First-principles data

CuMnP2Se6 (space group P1) was studied in r2SCAN+rVV10, where its magnetic moment per atom equals 0.40 μB per atom. Within r2SCAN+U, K2Ni3F8 (space group C2/m) is found to have a V/N of 14.8 Å3/atom.